First-principles data

According to PET-MAD-S 1.6 (machine-learned potential), tungsten titanium oxide (WTiO$_4$) [Cmmm] (under uniaxial strain of +2% in the [010] direction) has a volume of 10.9 Å³/atom.
According to PBE, Fe$_7$P$_6$As [Cmc2$_1$] has a volume of 11.8 Å³/atom.
At the PBE+U level, Eu$_3$Y$_7$RhCd$_3$ intermetallic [P6$_3$/mmc] shows a volume of 30.1 Å³/atom.
At the rigid-ion Morse (force field) level, MgZn4O5 [P3m1] (+2% uniaxial strain along [1-100]) shows a volume of 11.7 Å³/atom.